Computed values

| crystal | space group | functional | formation energy per atom [eV atom⁻¹] |
|---|---|---|---|
| AlBNP | Cm | GGA-PBEsol | -0.41 |
| Hg2Mg3S4Se | R3m | GGA-PBEsol | -0.89 |